Computed values

crystal  space group  case  method  conduction-band effective mass [mₑ]
rhombohedral Cd₅SeTe₄  R3m, #160  -  PBEsol  0.05
monoclinic TaNbO₅  P2₁/m, #11  -4.5% (001) biaxial strain  PBE  0.38